First-principles data

Calculations on the (11-20) facet of O3PbSn (R-3) (5.5-Å-thick slab) with r2SCAN+rVV10 yield an electron affinity χ of 3.5 eV.
With HSE06, we obtain for the (100) surface of Na2CdSiSe4 (I-4) (10.0 Å film) an electron affinity χ of 3.1 eV.
Calculations on the (100) surface of NaO2Cl (C2/c) (5.8 Å film) with PBEsol yield an electron affinity χ of 2.2 eV.
With r2SCAN+D3(BJ)-ATM, we obtain for a 2D sheet of In2S3 (Cmc21) (2L) an electron affinity χ of 4.9 eV.
With PBEsol, we obtain for the (110) surface of fergusonite LuNbO4 (C2/c) (14.0 Å film) an electron affinity χ of 2.2 eV.
With PBEsol, we obtain for the (100) facet of Br2Cl4Rb2Ti (I4/mmm) (10.7-Å-thick slab) an electron affinity χ of 4.8 eV.
With PBEsol, we obtain for the (010) facet of Fr2I5Tl3 (C2/m) (10.1-Å-thick slab) an electron affinity χ of 1.9 eV.
With PBEsol, we obtain for the (100) facet of ordered Ba0.5Ca0.5Te2 (P4/nbm) (3.4-Å-thick slab) an electron affinity χ of 3.7 eV.
With r²SCAN, we obtain for the (010) facet of AuSbSrTe3 (P21/m) (11.0-Å-thick slab) an electron affinity χ of 3.8 eV.
Calculations on the (110) surface of VN (I41md) (4.7 Å film) with LDA yield an electron affinity χ of 3.7 eV.
Calculations on a 2D sheet of AlCdCl4 (P-1) (2L) with r2SCAN+D3(BJ) yield an electron affinity χ of 3.2 eV.
With r²SCAN, we obtain for the (11-20) facet of AlCuSe2 (R3m) (9.9-Å-thick slab) an electron affinity χ of 4.4 eV.